Simulation summary

compound, space group, system, method, result, expt.
NiAs-type CuSn, P6₃/mmc, -, r2SCAN, "resistivity times mean free path, ρλ (in the basal plane) 8.614 10⁻¹⁶ Ω m²; resistivity times mean free path, ρλ (along c) 10.17 10⁻¹⁶ Ω m²", -
WHf₂CN₂, P3m1, -, PBEsol, "resistivity times mean free path, ρλ (in the basal plane) 8.885 10⁻¹⁶ Ω m²; resistivity times mean free path, ρλ (along c) 41.35 10⁻¹⁶ Ω m²; Poisson's ratio (Hill average) 0.240; longitudinal speed of sound in a polycrystal 6.113 km/s; transverse speed of sound in a polycrystal 3.574 km/s; elastic Debye temperature 526.9 K", -
gamma-titanium aluminide, -, -1.5% biaxial strain parallel to (001), optB88-vdW, "resistivity times mean free path, ρλ (in the basal plane) 7.967 10⁻¹⁶ Ω m²; resistivity times mean free path, ρλ (along c) 10.19 10⁻¹⁶ Ω m²; mean in-plane stress, positive in tension -2.460 GPa", -
Cu₂PtNi, I4/mmm, -, r2SCAN, "resistivity times mean free path, ρλ (in the basal plane) 6.566 10⁻¹⁶ Ω m²; resistivity times mean free path, ρλ (along c) 10.05 10⁻¹⁶ Ω m²; Poisson's ratio (Hill average) 0.371; longitudinal speed of sound in a polycrystal 4.664 km/s; transverse speed of sound in a polycrystal 2.110 km/s; elastic Debye temperature 307.3 K", -
fluorite-type niobium dihydride, -, "+2.4% strain along [001], no Poisson relaxation", PBEsol, "resistivity times mean free path, ρλ (in the basal plane) 8.569 10⁻¹⁶ Ω m²; resistivity times mean free path, ρλ (along c) 7.587 10⁻¹⁶ Ω m²; energy relative to the unstrained cell 3.849 meV/atom; uniaxial stress, positive in tension 6.572 GPa", -
Ni₃Mg₂B, R3̄m, -, PBEsol, "resistivity times mean free path, ρλ (in the basal plane) 20.08 10⁻¹⁶ Ω m²; resistivity times mean free path, ρλ (along c) 7.413 10⁻¹⁶ Ω m²; Poisson's ratio (Hill average) 0.269; longitudinal speed of sound in a polycrystal 6.802 km/s; transverse speed of sound in a polycrystal 3.824 km/s; elastic Debye temperature 562.4 K", -
fluorite-type In₂Au, -, "biaxially strained by -3% in the (001) plane, cell otherwise fixed", PBEsol, "resistivity times mean free path, ρλ (in the basal plane) 11.20 10⁻¹⁶ Ω m²; resistivity times mean free path, ρλ (along c) 10.05 10⁻¹⁶ Ω m²; mean in-plane stress, positive in tension -5.553 GPa", -
barium, Im3̄m, uniaxial strain ε = -1.2% along [111], LDA, "resistivity times mean free path, ρλ (in the basal plane) 20.15 10⁻¹⁶ Ω m²; resistivity times mean free path, ρλ (along c) 20.97 10⁻¹⁶ Ω m²; energy relative to the unstrained cell 0.880 meV/atom; uniaxial stress, positive in tension -0.453 GPa", -
B2 cobalt aluminide, Pm3̄m, -1.6% biaxial strain parallel to (001), PBEsol, "resistivity times mean free path, ρλ (in the basal plane) 18.85 10⁻¹⁶ Ω m²; energy relative to the unstrained cell 5.762 meV/atom; mean in-plane stress, positive in tension -4.975 GPa", -
PtCuAl2, P4/mmm, -, r2SCAN, "resistivity times mean free path, ρλ (in the basal plane) 10.19 10⁻¹⁶ Ω m²; resistivity times mean free path, ρλ (along c) 9.159 10⁻¹⁶ Ω m²", -
body-centered cubic tantalum, -, +2% biaxial strain parallel to (001), PBE, "resistivity times mean free path, ρλ (in the basal plane) 4.557 10⁻¹⁶ Ω m²; resistivity times mean free path, ρλ (along c) 4.060 10⁻¹⁶ Ω m²; energy relative to the unstrained cell 9.696 meV/atom; mean in-plane stress, positive in tension 4.074 GPa", -
face-centered cubic titanium, -, +1.6% biaxial strain parallel to (111), PBE, "resistivity times mean free path, ρλ (in the basal plane) 5.573 10⁻¹⁶ Ω m²; resistivity times mean free path, ρλ (along c) 6.027 10⁻¹⁶ Ω m²; energy relative to the unstrained cell 5.913 meV/atom; mean in-plane stress, positive in tension 3.318 GPa", -
B2 AuZn, Pm-3m, -0.5% uniaxial strain along [111], PBE, "resistivity times mean free path, ρλ (in the basal plane) 8.488 10⁻¹⁶ Ω m²; resistivity times mean free path, ρλ (along c) 8.163 10⁻¹⁶ Ω m²; energy relative to the unstrained cell 0.213 meV/atom; uniaxial stress, positive in tension -0.851 GPa", -
MoWCSi, P3m1, -, r2SCAN, "resistivity times mean free path, ρλ (in the basal plane) 20.76 10⁻¹⁶ Ω m²; resistivity times mean free path, ρλ (along c) 11.25 10⁻¹⁶ Ω m²", -
B1 lanthanum monoselenide, -, "biaxially strained by +1.5% in the (001) plane, cell otherwise fixed", r2SCAN, "resistivity times mean free path, ρλ (in the basal plane) 12.41 10⁻¹⁶ Ω m²; resistivity times mean free path, ρλ (along c) 11.50 10⁻¹⁶ Ω m²", -
AlRhCuNb, P4mm, -, r2SCAN, "resistivity times mean free path, ρλ (in the basal plane) 8.517 10⁻¹⁶ Ω m²; resistivity times mean free path, ρλ (along c) 17.76 10⁻¹⁶ Ω m²", -
MoWTaN₃, P3m1, -, r2SCAN, "resistivity times mean free path, ρλ (in the basal plane) 7.900 10⁻¹⁶ Ω m²; resistivity times mean free path, ρλ (along c) 12.01 10⁻¹⁶ Ω m²; Poisson's ratio (Hill average) 0.289; longitudinal speed of sound in a polycrystal 6.752 km/s; transverse speed of sound in a polycrystal 3.679 km/s; elastic Debye temperature 560.4 K", -
Hf, P6/mmm, -, r2SCAN, "resistivity times mean free path, ρλ (in the basal plane) 16.57 10⁻¹⁶ Ω m²; Poisson's ratio (Hill average) 0.242; longitudinal speed of sound in a polycrystal 3.902 km/s; transverse speed of sound in a polycrystal 2.275 km/s; elastic Debye temperature 267.9 K", "Hf (P63/mmc): longitudinal speed of sound = 3840 m/s, or 3.84 km/s (polycrystal), Debye temperature = 254 K; Hf (hcp, P63/mmc): Poisson's ratio = 0.26 (298 K), transverse speed of sound = 2000 m/s"
AlB2-type yttrium diboride, -, -3.6% biaxial strain parallel to (0001), PBE, "resistivity times mean free path, ρλ (in the basal plane) 8.757 10⁻¹⁶ Ω m²; resistivity times mean free path, ρλ (along c) 13.86 10⁻¹⁶ Ω m²; energy relative to the unstrained cell 39.24 meV/atom; mean in-plane stress, positive in tension -14.83 GPa", -
LaRhGa3, I4mm, -, r2SCAN, "resistivity times mean free path, ρλ (in the basal plane) 10.02 10⁻¹⁶ Ω m²; resistivity times mean free path, ρλ (along c) 19.78 10⁻¹⁶ Ω m²; Poisson's ratio (Hill average) 0.344; longitudinal speed of sound in a polycrystal 4.228 km/s; transverse speed of sound in a polycrystal 2.062 km/s; elastic Debye temperature 255.2 K", -
AlCuNi, P3m1, -, LDA, "resistivity times mean free path, ρλ (in the basal plane) 8.895 10⁻¹⁶ Ω m²; resistivity times mean free path, ρλ (along c) 7.930 10⁻¹⁶ Ω m²", -
Al₃Ag, P6̄m2, -, PBEsol, "resistivity times mean free path, ρλ (in the basal plane) 7.816 10⁻¹⁶ Ω m²; resistivity times mean free path, ρλ (along c) 7.854 10⁻¹⁶ Ω m²", -
B1 zirconium nitride, -, "biaxially strained by -2.25% in the (001) plane, cell otherwise fixed", PBE, "resistivity times mean free path, ρλ (in the basal plane) 6.377 10⁻¹⁶ Ω m²; resistivity times mean free path, ρλ (along c) 6.647 10⁻¹⁶ Ω m²; energy relative to the unstrained cell 27.29 meV/atom; mean in-plane stress, positive in tension -16.69 GPa", -
δ′-NbN, P63/mmc, at 8 GPa, PBEsol, "resistivity times mean free path, ρλ (in the basal plane) 23.56 10⁻¹⁶ Ω m²; resistivity times mean free path, ρλ (along c) 15.78 10⁻¹⁶ Ω m²", -
TaVN, P4/nmm, -, PBEsol, "resistivity times mean free path, ρλ (in the basal plane) 8.865 10⁻¹⁶ Ω m²; resistivity times mean free path, ρλ (along c) 24.99 10⁻¹⁶ Ω m²; Poisson's ratio (Hill average) 0.264; longitudinal speed of sound in a polycrystal 6.625 km/s; transverse speed of sound in a polycrystal 3.749 km/s; elastic Debye temperature 552.3 K", -
RuIr, P4/mmm, -, PBE, "resistivity times mean free path, ρλ (in the basal plane) 3.927 10⁻¹⁶ Ω m²; resistivity times mean free path, ρλ (along c) 4.138 10⁻¹⁶ Ω m²", -
niobium, -, -1.5% biaxial strain parallel to (001), optB86b-vdW, "resistivity times mean free path, ρλ (in the basal plane) 3.742 10⁻¹⁶ Ω m²; resistivity times mean free path, ρλ (along c) 3.861 10⁻¹⁶ Ω m²", -
MoPd3, I4/mmm, on the lattice of NbPd3, PBEsol, "resistivity times mean free path, ρλ (in the basal plane) 7.599 10⁻¹⁶ Ω m²; resistivity times mean free path, ρλ (along c) 23.02 10⁻¹⁶ Ω m²", -
γ-CuTi-type AgZr, -, -, PBEsol, "resistivity times mean free path, ρλ (in the basal plane) 11.48 10⁻¹⁶ Ω m²; resistivity times mean free path, ρλ (along c) 15.12 10⁻¹⁶ Ω m²", -
hcp cadmium, -, -, PBE+D3, "resistivity times mean free path, ρλ (in the basal plane) 12.80 10⁻¹⁶ Ω m²; resistivity times mean free path, ρλ (along c) 11.29 10⁻¹⁶ Ω m²", -
Ti₂CN, R3̄m, constrained to the Hf₂CN lattice, PBEsol, "resistivity times mean free path, ρλ (in the basal plane) 9.320 10⁻¹⁶ Ω m²; resistivity times mean free path, ρλ (along c) 10.20 10⁻¹⁶ Ω m²", -
δ-SnAu, -, -, r2SCAN, "resistivity times mean free path, ρλ (in the basal plane) 10.51 10⁻¹⁶ Ω m²; resistivity times mean free path, ρλ (along c) 12.23 10⁻¹⁶ Ω m²", -